First-principles data

Sr2Rh2Ga3 (space group C2/m) was studied in HSE, where its density of states within about 0.4 eV of the Fermi energy equals 0.344 states/eV per atom.
Within HSE, P substituting for S (site 1 of 2) in Sc4SiS3 (space group I4/mmm) (1 in 12) is found to have a density of states within about 0.4 eV of the Fermi energy of 0.276 states/eV per atom.
In-site Cd (next to 8 In and 4 Y) in YScIn$_{6}$ (space group P4/mmm, no. 123) (sublattice concentration 1/24) was studied in HSE, where its density of states within about 0.4 eV of the Fermi energy equals 0.372 states/eV per atom.
Within LAK, the neutral Sn self-interstitial in Mg$_{14}$NiSn (space group Amm2, no. 38) (32 atoms per supercell) is found to have a density of states within about 0.4 eV of the Fermi energy of 0.369 states/eV per atom.